{"compound": "a 4-atom Cu cluster on α-cristobalite SiO2(101) with 2.4 OSiMe3 and 2.4 OH per nm²", "system": "lowest form found, unreacted with the surface", "method": "r²SCAN+rVV10", "remark": "this method missed its lab check; an atom lies within the surface; may include a change of the surface itself; includes the cost of raising sunken adatoms to the surface", "binding energy per atom relative to isolated adatoms (positive = bound) [eV]": 1.48, "energy to remove one atom from the cluster as an isolated adatom [eV]": 2.24}
{"compound": "amorphous InGaZnO4", "system": "O atom (bonded to 2 In and 2 Zn; to 2 In and 1 Zn without the defect; 3.18 Å from the defect) at interstitial H (charge +1; as a hydroxyl; nearest metals Zn at 2.3 Å, Zn at 2.3 Å, Zn at 2.5 Å, In at 2.6 Å and Ga at 2.9 Å)", "method": "LAK on r²SCAN geometries", "remark": "such values missed their lab check; a learned potential made the glass", "¹⁷O quadrupole coupling constant (C_Q) [MHz]": 2.78}